DFT results

Formula, Space group, experimental value, Functional, Compression modulus [GPa]
orthorhombic ScAuZn, No. 63, -, PBEsol, 112
LaIn3, Pm-3m, -, PBEsol, 57
cubic LiI, -, "bulk modulus 17.26 GPa (NaCl structure, ultrasonic)", PET-MAD-S 1.6 (machine-learned potential), 21
InGaO3, R3c, -, r2SCAN, 186
orthorhombic Ga₄P₂AsSb, No. 38, -, PET-OMat-S (machine-learned potential), 59
orthorhombic SrPbY₄O₈, No. 38, -, MACE-MPA-0 (machine-learned potential), 103
monoclinic SnGeF₈, No. 12, -, PBE+D3(BJ), 38
wurtzite CuCl, No. 186, "CuCl (sphalerite, F-43m): bulk modulus 39.3 GPa", CHGNet 0.3.0 (machine-learned potential), 58